## intermetallic TaAu [#129]
BLYP results
remark: doubtful: it relaxed to a cell whose proportions differ from the given one's by over 8%
density of states within about 0.2 eV of the Fermi level: 0.734 states/eV per atom
mean Fermi velocity: 4.597 10⁵ m/s

## TiPt4Al [Cmmm], +3% biaxial strain in the (001) plane, other dimensions held
LAK results
density of states within about 0.2 eV of the Fermi level: 0.409 states/eV per atom

## intermetallic BaIrNiAg [#160]
r2SCAN meta-GGA results
density of states within about 0.2 eV of the Fermi level: 0.638 states/eV per atom
mean Fermi velocity: 2.574 10⁵ m/s
Drude plasma energy (mean over directions): 2.597 eV
Drude plasma energy (in the basal plane): 2.871 eV
Drude plasma energy (along c): 1.938 eV
resistivity times mean free path, ρλ (mean over directions): 28.01 10⁻¹⁶ Ω m²

## AlTe (aluminum monotelluride) [#225], uniaxially strained by +0.75% along [001]
vdW-DF-C09 results
density of states within about 0.2 eV of the Fermi level: 0.452 states/eV per atom
mean Fermi velocity: 9.577 10⁵ m/s
energy relative to the unstrained cell: 0.501 meV/atom
uniaxial stress, positive in tension: 0.830 GPa

## Mn3Co4Ge (manganese cobalt germanide) [#139], -0.8% biaxial strain parallel to (100)
HSE06 hybrid DFT results
density of states within about 0.2 eV of the Fermi level: 0.343 states/eV per atom
spin polarisation near the Fermi level: -21.23 %
largest spin moment on one atom: 3.827 μB

## TiWGe2Si2 [F222]
r2SCAN+SOC results
density of states within about 0.2 eV of the Fermi level: 0.336 states/eV per atom

## intermetallic La2Ni2Zn [#71]
DFT-LDA results
density of states within about 0.2 eV of the Fermi level: 0.843 states/eV per atom

## epsilon-Ag3Sn [Pmmn], +1% biaxial strain in the (001) plane
DFT (PBEsol) results
density of states within about 0.2 eV of the Fermi level: 0.246 states/eV per atom
energy relative to the unstrained cell: 1.450 meV/atom
mean in-plane stress, positive in tension: 1.185 GPa

## intermetallic Nb3Au2 [#139], +2.4% biaxial strain parallel to (001)
mBEEF results
density of states within about 0.2 eV of the Fermi level: 0.626 states/eV per atom
energy relative to the unstrained cell: 17.08 meV/atom
mean in-plane stress, positive in tension: 6.688 GPa

## intermetallic Sc2Pt3Al [#166]
r2SCAN meta-GGA results
density of states within about 0.2 eV of the Fermi level: 0.458 states/eV per atom
Drude plasma energy (mean over directions): 4.582 eV
Drude plasma energy (in the basal plane): 3.338 eV
Drude plasma energy (along c): 6.380 eV
resistivity times mean free path, ρλ (mean over directions): 13.37 10⁻¹⁶ Ω m²
resistivity times mean free path, ρλ (in the basal plane): 24.28 10⁻¹⁶ Ω m²

## SrAuSb (strontium gold antimonide) [#187], under uniaxial strain of +1.6% in the [11-20] direction, other dimensions fixed
BEEF-vdW results
density of states within about 0.2 eV of the Fermi level: 0.065 states/eV per atom
energy relative to the unstrained cell: 2.326 meV/atom
uniaxial stress, positive in tension: 1.575 GPa

## ScSn2 [Cmcm]
HSEsol results
density of states within about 0.2 eV of the Fermi level: 0.374 states/eV per atom
shear modulus (Hill average): 47.80 GPa
Young's modulus (Hill average): 118.4 GPa
Poisson's ratio (Hill average): 0.238
longitudinal speed of sound in a polycrystal: 4.498 km/s
transverse speed of sound in a polycrystal: 2.637 km/s

## rock-salt HfC [Fm-3m]
HSE06 hybrid DFT results
density of states within about 0.2 eV of the Fermi level: 0.096 states/eV per atom

## Zr2SSeTe2 [#156], uniaxially strained by -0.5% along [11-20]
rev-vdW-DF2 results
density of states within about 0.2 eV of the Fermi level: 0.253 states/eV per atom
energy relative to the unstrained cell: 0.220 meV/atom
uniaxial stress, positive in tension: -0.407 GPa

## Rh2LaB2C [#139]
r2SCAN+rVV10 results
density of states within about 0.2 eV of the Fermi level: 0.337 states/eV per atom

## Co2N [Pnnm], +3.6% shear strain between [001] and [100]
MS-PBEl results
density of states within about 0.2 eV of the Fermi level: 0.749 states/eV per atom
energy relative to the unstrained cell: 4.037 meV/atom
shear stress: 3.927 GPa